Computed values

InN (indium nitride) (P6<sub>3</sub>mc, #186), TSD with Burgers vector 1c, Burgers vector b = [0001], ξ ∥ [0001], most stable core structure found, periodic dipole array, core–core distance 20 Å; LAK on r2SCAN geometries (remark: not checked against measurements; the cell has little or no gap, so it may not be converged; a split core, whose energy depends on the cell); dislocation line energy (core + elastic): 2.370 eV/Å
ZnSe (zinc selenide) (F-43m, #216), 90° partial dislocation of Shockley type, b = 1/6⟨112⟩, line direction ⟨110⟩, slip plane (111), lowest-energy core found, periodic dislocation dipole, core separation 19 Å; HSE06 on r2SCAN geometries (remark: not checked against measurements; a split core, whose energy depends on the cell); average line energy of the Se- and Zn-terminated dislocation cores, sum of core, elastic strain and fault terms: 0.507 eV/Å
SiC (silicon carbide) (F-43m, #216), extrinsic Frank partial, Burgers vector b = 1/3⟨111⟩, dislocation line ∥ ⟨110⟩, stacking fault plane (111), most stable core found, periodic dipole array, core–core distance 15 Å; HSE06 on r2SCAN geometries (remark: not checked against measurements; the cell has little or no gap, so it may not be converged; an electronic state is unsure); average line energy of the C- and Si-terminated dislocation cores, sum of core, elastic strain and fault terms: 2.630 eV/Å